## W (Pm-3n), A15 structure, in tension along [111], other stresses relaxed
PBEsol results
remark: the structure may change to another form before the highest stress
true tensile stress σ at ε = 22.5%: 29.0 GPa
true tensile stress σ at ε = 25%: 29.5 GPa
true tensile stress σ at ε = 27.5%: 30.0 GPa
true tensile stress σ at ε = 30%: 30.6 GPa
true tensile stress σ at ε = 32.5%: 31.1 GPa
true tensile stress σ at ε = 35%: 31.3 GPa